Calculated properties

DFT-r2SCAN predicts that the Cu-B pair (Cu on Mo's site and interstitial B) in Mo in Im-3m (108-site supercell, 3.51 Å apart, sharing 2 host neighbours, B beside 6 Mo) has a minimum B-Mo distance of 1.98 Å.
DFT-r2SCAN predicts that Bᵢ in molybdenum mononitride in No. 62 (another low-energy site, B takes the site of one N and kicks it out, B with 6 Mo neighbors and 0.07 Å from the nearest ideal N site, host N off-lattice) has a minimum B-Mo distance of 2.15 Å.